First-principles data

r2SCAN run on palladium selenide Pd₇Se₂ (P2₁/c), (104̄) surface plane finished: γ_surf = 0.93 J/m²
r²SCAN+U run on copper titanium oxide Cu₂Ti₅O₁₁ (P1) finished: ΔE_f = -2.78 eV atom⁻¹
r2SCAN run on lanthanum yttrium mercury nitride La₄Y₂₆HgN₃₀ (I4/mmm) finished: net spin moment = 0.00 μB/atom
r2SCAN run on Sc₂GeO₅ (110) surface (Pnnm) finished: E_vac − E_VBM = 7.31 eV